## ZB GaAs, substitutional O on the As site paired with substitutional S on the As site, charge +1, spin 1/2, about Cs symmetry, nucleus: As with 4 Ga at 2.44 to 2.48 Å, 2.48 Å from the atom with the most spin, mean of 2 alike
DD-PBE0 on HSE06 geometries results
remark: this charge is never the stable one; the isotropic part lacks core polarization
isotropic hyperfine coupling to arsenic-75: 105 MHz
b(⁷⁵As) (anisotropic hf term, A∥ = a + 2b): 27.8 MHz